Calculated properties

Crystal & Symmetry & System & Functional & Remark & Result \\
\hline
cerium ruthenium silicide (CeRu₂Si₂) & #139 & -2% axial strain in the [100] direction & PET-OMat-S (machine-learned potential) & - & ΔE vs. the undeformed cell 3.320 meV atom⁻¹; applied uniaxial stress (σ > 0 for tension) -3.053 GPa \\
HgZnSe2 & P3m1 & +1.6% biaxial strain in the (10-10) plane, other dimensions held & MACE-MPA-0 (machine-learned potential) & - & ΔE vs. the undeformed cell 4.573 meV atom⁻¹; ⟨σ∥⟩ (tension positive) 1.627 GPa \\
defect chalcopyrite CdAl2S4 & I-4 & -1% biaxial strain in the (110) plane & PET-MAD-S 1.6+D3(BJ) (machine-learned potential) & - & ΔE vs. the undeformed cell 1.251 meV atom⁻¹; ⟨σ∥⟩ (tension positive) -0.910 GPa \\
zinc-blende AlN & - & +1.6% biaxial strain in (001), no Poisson relaxation & MEAM (force field) & - & ΔE vs. the undeformed cell 7.949 meV atom⁻¹; ⟨σ∥⟩ (tension positive) 7.356 GPa \\
CsRbTeI₆ & #216 & +3% axial strain in the [001] direction & PET-OMat-S (machine-learned potential) & - & ΔE vs. the undeformed cell 1.256 meV atom⁻¹; applied uniaxial stress (σ > 0 for tension) 0.271 GPa \\
Zn₃S₂Se & #156 & (0001) biaxial strain, ε = -1.5% & Stillinger-Weber (force field) & - & ΔE vs. the undeformed cell 3.993 meV atom⁻¹; ⟨σ∥⟩ (tension positive) -2.112 GPa \\
copper scandium aluminum oxide (Cu₂ScAlO₄) & #12 & -0.5% axial strain in the [010] direction & PBEsol & - & ΔE vs. the undeformed cell 0.224 meV atom⁻¹; applied uniaxial stress (σ > 0 for tension) -1.030 GPa \\
lithium manganese cobalt phosphide (Li₂MnCoP₂) & #115 & (001) biaxial strain, ε = +0.5% & MACE-MPA-0 (machine-learned potential) & - & ΔE vs. the undeformed cell 0.311 meV atom⁻¹; ⟨σ∥⟩ (tension positive) 0.724 GPa \\
cadmium mercury selenide (Cd₄HgSe₅) & #119 & (100) biaxial strain, ε = +2% & Stillinger-Weber (force field) & - & ΔE vs. the undeformed cell 7.036 meV atom⁻¹; ⟨σ∥⟩ (tension positive) 1.994 GPa \\
WMoS₂Se₂ & #187 & (0001) biaxial strain, ε = -1.5% & PET-OMAD-S+D3(BJ) (machine-learned potential) & - & ΔE vs. the undeformed cell 7.247 meV atom⁻¹; ⟨σ∥⟩ (tension positive) -4.495 GPa \\
8H-ZnS & #186 & [0001] axis strained by +4.5%, remaining dimensions unchanged & LDA & - & ΔE vs. the undeformed cell 17.23 meV atom⁻¹; applied uniaxial stress (σ > 0 for tension) 6.307 GPa \\
barium tin titanium oxide (Ba₂SnTiO₆) & #38 & +1.5% axial strain in the [001] direction & rigid-ion Morse (force field) & doubtful & ΔE vs. the undeformed cell 2.165 meV atom⁻¹; applied uniaxial stress (σ > 0 for tension) 3.412 GPa \\
indium aluminum arsenide (In₄AlAs₅) & #8 & -3% axial strain in the [010] direction & PET-OMAD-S (machine-learned potential) & - & ΔE vs. the undeformed cell 5.546 meV atom⁻¹; applied uniaxial stress (σ > 0 for tension) -2.226 GPa \\
hafnium platinum sulfide (HfPtS₄) & #10 & -3.6% biaxial strain in (100), no Poisson relaxation & PBE+D3(BJ) & - & ΔE vs. the undeformed cell 28.52 meV atom⁻¹; ⟨σ∥⟩ (tension positive) -6.753 GPa \\
MnCoPdNi intermetallic & #47 & +1% biaxial strain in (001), no Poisson relaxation & MACE-MPA-0 (machine-learned potential) & - & ΔE vs. the undeformed cell 2.530 meV atom⁻¹; ⟨σ∥⟩ (tension positive) 3.074 GPa \\
cadmium tin sulfide (CdSnS₂) & #160 & +1.5% axial strain in the [11̄00] direction & PET-OMAD-S+D3(BJ) (machine-learned potential) & - & ΔE vs. the undeformed cell 0.375 meV atom⁻¹; applied uniaxial stress (σ > 0 for tension) 0.383 GPa \\